1. CaLi2MgN4SiSr (space group P2_1/m, monoclinic): HSEsol calculated band gap 2.85 eV